First-principles data

| formula | symmetry | theory | heat of formation [eV per atom] |
|---|---|---|---|
| BNH₂ | Pmc2₁ | r2SCAN+rVV10 | -0.6 |
| HfIr6InB | P4/mmm | r2SCAN | -0.6 |